r²SCAN predicts that the (11-22) facet of YPt2B (No. 180) has a WF of 4.11 eV.
the study of doping limits (r2SCAN, against HSE06's band edges) gives In2GaAlO6 (Cm) an n-type doping limit below the CBM of -1.38 eV.